First-principles data

At the r2SCAN meta-GGA level, V3C [Pnma, no. 62] shows a Bader partial charge averaged over V sites of 0.64 e and a Bader partial charge averaged over C sites of -1.92 e.

According to r2SCAN meta-GGA, Sc2OSe2 [Ibam, no. 72] has a b-axis electron effective mass of 0.35 mₑ, an electron mass parallel to the c-axis of 0.46 mₑ and an a-axis electron effective mass of 1.5 mₑ.